Formula	Symmetry	System	Functional	Remark	Step formation energy E_step per unit cell along the step [meV]	Step energy per unit length [meV/Å]
Co	Fm-3m	step along [011] on the (100) surface, unreconstructed, one layer high, from the vicinal (11 -1 1) surface with terraces 13.5 Å wide	GGA-PBEsol	the same calculation in r2SCAN+rVV10 missed its lab check	213	86.9